[r2SCAN] rhombohedral ordered In0.2Al0.8P0.8Sb0.2 [R3m, rhombohedral]: mean electron effective mass = 0.35 m_e
[PET-MAD-S 1.6+D3(BJ) (machine-learned potential)] trigonal AsSeCl [P3m1, trigonal]: shear modulus (Hill average) = 19.30 GPa, Young's modulus (Hill average) = 47.59 GPa, elastic constant C11 = 80.21 GPa, elastic constant C12 = 21.87 GPa, elastic constant C13 = 12.13 GPa, elastic constant C33 = 36.78 GPa